At the PBE level, a neutral Cr vacancy (V_Cr) in Cr₂MnS₄ (#227) (28-atom supercell, referenced to the pure elements) (remark: doubtful: it includes the strain energy of another functional's geometry) shows a defect formation energy of 3.58 eV.
According to MACE-MPA-0 (machine-learned potential), a neutral Ti-on-Al antisite (next to 2 Al, 6 Ga and 4 Ti) in TiGaAl (I41md) (24-atom cell, from the pure elements) has a defect formation energy of 0.29 eV.
At the MACE-MPA-0 (machine-learned potential) level, a (001)-oriented surface of HfNbO₄ (#14) (thickness t = 8.0 Å) shows a specific surface energy of 0.95 J m⁻².
At the SevenNet-l3i5 (machine-learned potential) level, a (100)-oriented surface of O₄SZn (#82) (thickness t = 10.0 Å) shows a specific surface energy of 0.34 J m⁻².
According to PBEsol, a (001)-oriented surface of CrB-type BNi (thickness t = 7.4 Å) has a ⟨dNN⟩ of 1.925 Å, a vertical distance between the film's topmost and bottommost nuclei of 5.844 Å and a minimum atomic pair distance r_min of 1.784 Å.
According to LAK, a film with its surfaces parallel to the (110) planes of InN (~11 Å thick, outermost In replaced by Sc) has a valence band maximum below the vacuum level of 3.72 eV.
According to r2SCAN+rVV10, Sc on the Ti site (Sc_Ti) in 1T-S₂Ti (biaxial ε∥ = +3% on (0001), 16.7% Sc) has an average DOS within approximately ±0.4 eV of the Fermi level of 0.178 states/eV per atom.
At the GLLB-SC level, 2H-S₂W shows a calculated energy band gap of 1.55 eV. Experimentally, it has a band gap of 1.3 eV (single crystal, p-type).
At the AM05 level, the (110) surface of PtF4 (Fdd2) (13.5 Å film) shows a conduction band minimum below the vacuum level of 8.07 eV.
According to PBE, a (11-20)-oriented surface of hexagonal Si₂W (#181) (thickness t = 10.0 Å) has a ⟨dNN⟩ of 2.540 Å, a vertical distance between the film's topmost and bottommost nuclei of 9.445 Å and a minimum atomic pair distance r_min of 2.467 Å.
At the r2SCAN level, a neutral Mg vacancy (V_Mg) in rock-salt MgSe (#225) (54-atom simulation cell) (remark: doubtful) shows a total magnetization of the cell of 0.457 μ_B and a highest spin magnetic moment among all atomic sites of 0.025 μ_B.
According to r2SCAN, As₃PTe₄Th₄ (#121) has a formation energy of -1.36 eV atom⁻¹.